Within HSE06 ΔSCF on r2SCAN+rVV10 geometries, a Hf atom (in C11H25HfN3; bonded to 3 N and 5 C, and to O of the surface) of reacted HfCp(NMe2)3 (turned into C11H25HfN3 (with H2 from the slab, on O)) on alpha-quartz SiO<sub>2</sub>(0001) bearing 9.7 geminal silanol groups per square nanometer (coverage 0.70 per nm²) (remark: its lab check passed, but had no case like this; its calibration, in a metal, may not carry over; other products may be lower; less sure for a transition metal in a compound) is found to have a BE(Hf 4f7/2) relative to E<sub>vac</sub> of the surface prior to adsorption (single-line experimental calibration) of 22.22 eV.

the reaction Ru(acac)2(CO)2* + O* → Ru(acac)2(CO)* + CO2* on Ru(10-15) (acac: acetylacetonate) was studied in optB88-vdW//rev-vdW-DF2 (remark: this method puts whole depositions too far uphill), where its Δ<sub>r</sub>E for separately adsorbed species equals -1.38 eV.

Within DFT-PBEsol, polar o-ZrO<sub>2</sub> with 3.12% of the cations replaced by Sr and 1.56% of the O sites left vacant as compensation (clamped to the polar phase's (111) plane at +3% biaxial strain, in its own lowest orientation, one quasi-random Zr31SrO63 cell) (remark: not checked against measurements) is found to have a computed energy gap (counting any defect levels) of 3.57 eV.

The band of the As-H stretch of AsH2 bonded to Si (one mode per cell) at the reacting site after the step AsH3(g) → AsH2* + H* (at two bonded surface atoms (bare Si and bare Si)) on otherwise H-terminated Si(110) (1.3 nm² cell) was studied in rev-vdW-DF2 (remark: the product may have lower forms), where its vibrational frequency in the harmonic approximation equals 2122 cm^-1.

SiF<sub>2</sub>CH<sub>3</sub>(ads) on TaSi<sub>2</sub>(10-12) with Si termination was studied in rev-vdW-DF2, where its Bader charge on the adsorbate (net) equals -0.07 e, its work-function difference between the surface with and without the adsorbate, one adsorbate per 1.53 nm² equals -0.10 eV and its highest adsorbate normal-mode frequency (harmonic approximation) equals 3032 cm^-1.

An iridium-on-gallium substitution (Ir<sub>Ga</sub>) in InGaZnO<sub>4</sub> (space group P2/m, no. 10) (with its cations ordered, net spin 1 μB at charge +1 and 2 μB at charge 0) was studied in DFT-r2SCAN (remark: such values missed their lab check), where its reorganization energy in charge state +1, from the optimized geometry of charge state 0 equals 1.00 eV, its Huang-Rhys parameter for charge state +1, from the relaxed geometry of charge state 0 equals 23, its energy of the effective phonon mode at charge +1, 1D configuration coordinate for the +1/0 transition equals 39 meV and its energy of the effective phonon mode at charge 0, 1D configuration coordinate for the +1/0 transition equals 31 meV.

Within DFT-r2SCAN, the 11 O atoms (those within 4 Å of the defect) at an O vacancy (charge 0; the missing O was bonded to 3 In; nearest metals In at 1.5 Å, In at 2.0 Å, In at 2.3 Å, In at 3.4 Å and In at 3.6 Å) in amorphous In<sub>2</sub>O<sub>3</sub> (a-In<sub>2</sub>O<sub>3</sub>) (remark: not checked against measurements; a learned potential made the glass; it may ionize in a larger cell) is found to have a mean initial-state O 1s core-level shift (CLS) in binding energy vs. the same atoms without the defect of 0.05 eV.

gaseous GaCl(NMe2) (name: chloro(dimethylamido)gallium) was studied in ωB97M-V//ωB97X-D3(BJ) (remark: not checked against measurements), where its vertical ionization potential equals 8.45 eV, its IE_ad equals 7.21 eV, its vertical electron affinity (VEA) equals 1.74 eV, its electron affinity (adiabatic) equals 2.41 eV and its VDE of the anion equals 2.96 eV.

Within DFT-HSE06, a gallium–arsenic divacancy (Vac<sub>Ga</sub>–Vac<sub>As</sub>) in zinc blende GaAs (space group F-43m, no. 216) (charge +1, spin 1/2, about Cs symmetry, nucleus: As with 3 Ga at 2.45 Å, with the most spin) (remark: sensitive to the k-mesh; the isotropic part lacks core polarization; in a test radical the isotropic part was over 25% off the all-electron value) is found to have a ⁷⁵As isotropic hyperfine coupling constant a<sub>iso</sub> of 380 MHz and a ⁷⁵As anisotropic hyperfine constant b (A∥ = a + 2b) of 157 MHz.

a vacancy of S beside a vacancy of S across the layer in free-standing monolayer 2H-WS2 was studied in rev-vdW-DF2 (remark: not checked against measurements), where its neutral formation energy referenced to α-S equals 5.67 eV, its ΔE<sub>f</sub>, neutral charge state, W-rich conditions equals 3.18 eV and its ΔE<sub>f</sub>, neutral charge state, S-rich conditions equals 5.67 eV.

Lu-doped wurtzite AlN with Lu on 8.33% of cation sites ((0001) film at -3% biaxial strain, one quasi-random Al44Lu4N48 cell, uniform polarization reversal through the layered hexagonal structure) was studied in DFT-PBEsol (remark: the same calculation in r2SCAN+rVV10 missed its lab check; real films switch at far lower fields), where its homogeneous-switching coercive field from the path's steepest slope, forward equals 47.5 MV/cm and its homogeneous-switching coercive field from the path's steepest slope, backward equals 47.4 MV/cm.

Within r2SCAN+rVV10, wurtzite ZnO with 2.08% of the anions replaced by S (stress-free, Zn48O47S cell, single domain) (remark: not checked against measurements) is found to have a C<sub>11</sub> of 208 GPa, a C<sub>12</sub> of 131 GPa, a C<sub>13</sub> of 116 GPa, a C<sub>33</sub> of 221 GPa and a C<sub>44</sub> of 36 GPa.

Within ωB97X-D3(BJ), gaseous AsI2⁺ (singlet, cation of: arsenic diiodide) is found to have a vibrational zero-point energy of 0.044 eV.

The band of the antisymmetric Hf-O stretch of O bonded to three Hf (mixed with the bend of OH bonded to two Hf; skeletal bend at Hf bonded to seven O; one mode per cell) at the reacting site after the step O-HfCl3* + H2O → O-HfCl2(OH)* + HCl (earlier: HfCl4 binds at O-H and loses Cl as HCl) on (-111) facet of monoclinic HfO<sub>2</sub> hydroxylated to 2.3 terminal and 2.3 bridging OH sites per nm² (1.3 nm² cell) was studied in r2SCAN+rVV10 (remark: such values missed their lab check in r2SCAN+rVV10; the product may have lower forms), where its vibrational frequency in the harmonic approximation equals 711 cm^-1.

Within rev-vdW-DF2//r2SCAN+rVV10, initially bare Ge(100), with buckled dimers (p(2×2)), after adsorbing 4.7 Cl per nm² (1.28 nm² cell) (remark: r2SCAN+rVV10 missed its lab check on level shifts) is found to have a modification-induced vacuum level shift, measured against the potential deep inside the slab of 1.20 eV.

the decomposition of adsorbed SiCl<sub>3</sub>I to adsorbed SiCl<sub>2</sub>I and adsorbed Cl on silicon-terminated TiSi(210) (indexed with b < c < a) was studied in r2SCAN+rVV10//rev-vdW-DF2 (remark: not checked against measurements), where its Δ<sub>r</sub>E for separately adsorbed species equals -1.65 eV.

A silicon-on-nitrogen antisite (Si<sub>N</sub>) in β-Si<sub>3</sub>N<sub>4</sub> (space group P6<sub>3</sub>/m, no. 176) (on the N site with 3 Si neighbours at a mean 1.73 Å, net spin 1 μB at charge 0 and 0 μB at charge -1, in a metastable form at charge -1) was studied in DD-r2SCAN (remark: one charge is never the lowest (negative U)), where its ΔQ (0/-1) equals 0.93 amu^½ Å and its largest shift in atomic position between the relaxed 0 and -1 charge states equals 0.13 Å.

the formation of H<sub>2</sub>O and GeH(GeH<sub>3</sub>)<sub>2</sub>(OGeH<sub>3</sub>) from H<sub>2</sub>O<sub>2</sub> and GeH(GeH<sub>3</sub>)<sub>3</sub> in aqueous solution (undissociated molecules at 1 mol/L in pure water, no explicit solvent) was studied in ωB97M-V/C-PCM//B3LYP-D4 (remark: checked against only a few measurements), where its free energy of reaction ΔG<sub>r</sub> (T = 25 °C) equals -328.4 kJ mol⁻¹.

Within transition-state theory on rev-vdW-DF2//r2SCAN+rVV10 (no better than guessing on published processes), the initial uptake of tricarbonyl(trimethylenemethane)ruthenium after the inhibitor (dimethylamino)trimethylsilane (100 Pa; a full layer wherever it stays) on bare Ru(0001) versus amorphous Si3N4 with 4.3 F and 4.3 NH per nm² (precursor at 10 Pa) (remark: this method missed its lab check on sticking probabilities; first steps on ideal surfaces, not a film's selectivity; one patch of a glass that a learned potential made; the slab has a lower form; this approach missed its lab check on selectivity; uptake on Ru(0001) is rough; uptake on fluorinated Si3N4 may be too low) is found to have a log10 of the uptake rate on Ru(0001) over that on fluorinated Si3N4 (150 °C) of -3.0.

Within LAK on r2SCAN geometries, an In atom (neighbours O at 2.15, 2.15, 2.16, 2.18, 2.20 and 2.25 Å; nearest metal Ga at 3.14 Å; 2.71 Å from the defect) at interstitial H (charge +1; as a hydroxyl; nearest metals Zn at 2.2 Å, Zn at 2.3 Å, In at 2.7 Å, In at 2.7 Å and In at 2.8 Å) in amorphous In-Ga-Zn-O (In:Ga:Zn = 4:1:1) (remark: such values missed their lab check, which had only other elements; a learned potential made the glass; includes a lasting rearrangement of the glass) is found to have a QCC C_Q for In-115 of 85 MHz and a η (EFG) of 0.54.

Within DFT-HSE06, C_S in free-standing monolayer 1T-ZrS<sub>2</sub> (remark: one charge is never the lowest in HSE06 (negative U); such values missed their lab check) is found to have an ε(+2/+1) − E<sub>v</sub> of 0.94 eV, an E<sub>c</sub> − ε(+2/+1) of 1.11 eV, an ε(+2/+1) − E<sub>vac</sub> of -6.17 eV, an ε(-1/-2) − E<sub>v</sub> of 1.08 eV, an E<sub>c</sub> − ε(-1/-2) of 0.97 eV and an ε(-1/-2) − E<sub>vac</sub> of -6.03 eV.

Within DFT-HSE06, ZrO<sub>2</sub> in the tetragonal P42/nmc structure with Cr replacing 6.25% of the cations, charge-balanced by vacancies on 1.56% of the O sites (stress-free, one quasi-random Zr30Cr2O63 cell) (remark: the same calculation in r2SCAN+rVV10 missed its lab check; the tetragonal cell is distorted, and is tetragonal only on average) is found to have a tr(ε^S)/3 (static, relative) of 42.3, a lowest principal low-frequency permittivity at constant strain, electronic plus ionic of 19.6, a middle eigenvalue of the static dielectric tensor at fixed strain of 49.4 and a maximum principal value of the clamped static dielectric tensor (constant strain) of 57.9.

Within transition-state theory on rev-vdW-DF2//r2SCAN+rVV10, the reaction O-[C4H12NSi]* + MoCp2H2 → O-MoH(C5H5)2* + [C4H12NSi]H (MoCp2H2 = bis(cyclopentadienyl)dihydridomolybdenum) at a full inhibitor layer of bis(dimethylamino)dimethylsilane (bound by SiMe2(NMe2)2 + H* → SiC4H12N* + C2H7N; 1.8 per nm²) on amorphous Al2O3 with 7.2 OH per nm² (1.11 nm² cell, gas at 10 Pa) (remark: not checked against measurements; from a constrained structure, not a true saddle; one patch of a glass that a learned potential made; the separated products may be too high; the slab has a lower form; the true top may be higher; with estimated vibrations) is found to have a log10(r<sub>net</sub> / s⁻¹) per site at 150 °C, competing reactions neglected of -31.2, a log10(r<sub>net</sub> / s⁻¹) per site at 250 °C, competing reactions neglected of -25.4 and a log10(r<sub>net</sub> / s⁻¹) per site at 350 °C, competing reactions neglected of -21.4.

Within PW6B95-D3(BJ)//ωB97X-D3(BJ), the gas-phase oxidative addition Ir(acac)(cod) + H2O → IrH(acac)(cod)(OH) (acac: acetylacetonate, cod: 1,5-cyclooctadiene) (remark: the same calculation in ωB97M-V missed its lab check on transition metals' reaction enthalpies) is found to have a Δ<sub>r</sub>H(298 K) of 49.8 kJ mol⁻¹.

Within rev-vdW-DF2//r2SCAN+rVV10, the reaction [C5H4N]* + Mo(PhEt)2 → [C5H4N]Mo(PhEt)* + PhEt (Mo(PhEt)2 = bis(ethylbenzene)molybdenum) at a full inhibitor layer of pyridine (bound by pyridine → C5H4N* + ½ H2; 4.7 per nm²) on clean tungsten (110) surface (1.48 nm² cell) (remark: not checked against measurements; a structure isn't fully relaxed; from a constrained structure, not a true saddle) is found to have an E<sub>TS</sub> − E(separated reactants) of 4.43 eV.

Y<sub>5</sub>Ir<sub>2</sub> (space group C2/c, no. 15) (r2SCAN structure, axes b < c < a) was studied in r2SCAN with spin–orbit coupling + Boltzmann transport with a constant mean free path (remark: not checked against measurements), where its Δρ<sub>⊥</sub>/ρ<sub>0</sub> (orbital, averaged over three axes, Bλ = 100 T·nm) equals 4.0 %, its Δρ<sub>⊥</sub>/ρ<sub>0</sub> (orbital, averaged over three axes, Bλ = 1000 T·nm) equals 110 %, its orbital contribution to the longitudinal magnetoresistance at Bλ = 100 T nm, averaged over x, y and z equals 1.9 % and its orbital contribution to the longitudinal magnetoresistance at Bλ = 1000 T nm, averaged over x, y and z equals 37 %.

Within DFT-r2SCAN, an H atom (neighbours In at 1.81 Å (which has 4 O), In at 2.02 Å (3 O); nearest O at 2.45 and 2.69 Å) at an O vacancy holding one H (charge 0; as H on metal; the missing O was bonded to 3 In; nearest metals In at 1.7 Å, Zn at 2.4 Å, In at 2.5 Å, Zn at 2.5 Å and Zn at 3.2 Å) in amorphous In-Zn oxide (In:Zn = 2:1) (remark: not checked against measurements; a learned potential made the glass; the structure isn't a minimum in HSE06; it may ionize in a larger cell; this form is never the stable one in HSE06) is found to have a ¹H Fermi contact hyperfine coupling of 190 MHz, a smallest-magnitude principal value of the ¹H hyperfine tensor of 188 MHz, a ¹H A-tensor principal value (middle by absolute value) of 189 MHz and a principal hyperfine parameter A<sub>ii</sub> of ¹H (largest in magnitude) of 192 MHz.

Within rev-vdW-DF2, *CH<sub>3</sub>C(O)CHCHCHCH + *O → *CH<sub>2</sub>C(O)CHCHCHCH + *OH on Rh(111) (remark: this method missed its lab check; the barrier may be too low, as DFT didn't follow the whole path) is found to have an E<sub>a</sub> relative to separately adsorbed reactants of 1.07 eV.

Within RPBE, substitutional Zn on the Ru site at the Σ5(310)[001] symmetric tilt grain boundary of CsCl-type RuAl (1.18 solute atoms per nm²) (remark: not checked against measurements) is found to have a lowest segregation energy relative to the same kind of site in bulk RuAl (negative if bound) of -0.59 eV.

Within rev-vdW-DF2//r2SCAN+rVV10, the removal of one surface atom as MgBr2(g) on HBr/MgO(100) (2.8 molecules nm⁻² adsorbed on the clean surface) (1.41 nm² cell) (remark: not checked against measurements; a rebuilt layer, which a real surface needn't reach; an upper bound) is found to have an E<sub>removal</sub> (easiest site found, any ligands from the surface) of 2.90 eV.

The reaction SiMe3(NMe2) → C5H14NSi* + H* (by C-H scission; SiMe3(NMe2) = (dimethylamino)trimethylsilane) on pristine C54-TiSi<sub>2</sub>(001) (1.57 nm² cell) was studied in RPBE//r2SCAN+rVV10 (remark: r2SCAN+rVV10 missed its lab check on barriers; includes a rearrangement of the surface; the slab has a lower form), where its E<sub>TS</sub> − E<sub>IS</sub>, with the adsorbed state as initial state (IS) equals 0.92 eV.

polar o-Hf<sub>0.5</sub>Zr<sub>0.5</sub>O<sub>2</sub> with 3.12% of the cations replaced by Mg and 1.56% of the O sites left vacant as compensation ((001) film at -1% biaxial strain, one quasi-random Zr16Hf15MgO63 cell, uniform polarization reversal with oxygen crossing the cation planes, through Pbcm) was studied in DFT-r2SCAN (remark: not checked against measurements), where its barrier height for polarization switching equals 152.1 meV per formula unit, its total energy change on polarization reversal with the dopant configuration frozen equals 0.7 meV per formula unit and its half the switched polarization along c equals 66.5 μC/cm².